Simulation summary

Compound & Symmetry & Theory & Atomic volume [A^3/atom] \\
\hline
K₂ZnTe₂ & Ibam & r2SCAN+rVV10 & 34.8 \\
LaHf₂N₃ & P3̄m1 & r²SCAN & 13.4 \\